Computed values

With LDA, we obtain for monoclinic Sc<sub>4</sub>AlInN<sub>6</sub> (space group C2/m, #12) (remark: doubtful: it includes the strain energy of another functional's geometry) an enthalpy of mixing ΔH<sub>mix</sub> from the Immm end members Sc<sub>2</sub>AlN<sub>3</sub> and Sc<sub>2</sub>InN<sub>3</sub> of 7.819 meV per atom.